Calculated properties

thermal-mode ALD Rh on Rh(111) (precursor: RhCl3, co-reactant: Zn(C2H5)2), doses: 10 Pa for 2 s then 100 Pa for 10 s, with 5 s purges | a mean-field microkinetic model on optB88-vdW//rev-vdW-DF2 (worse than guessing on published processes) (remark: this model missed its lab check; saturation is unsure, as dense layers rebuild the surface; self-limited growth, with solid C favoured) | net GPC (Rh, 200 °C): 14 atoms/nm² | net GPC (Rh, 300 °C): 11 atoms/nm²
thermal ALD of RhSi on Si-terminated MnP-type RhSi(011) (axes b < a < c) from RhCp(CO)2, then SiH2I2, doses: 10 Pa for 2 s then 100 Pa for 10 s, with 5 s purges | a mean-field microkinetic model on r2SCAN+rVV10//rev-vdW-DF2 (worse than guessing on published processes) (remark: this model missed its lab check; the model has no sink for the precursor's carbon, so any that stays limits growth; some by-products' volatility is assumed; self-limited growth, with solid SiC favoured) | net GPC (Rh, 300 °C): 0.18 atoms/nm² | net GPC (Si, 300 °C): 0.24 atoms/nm²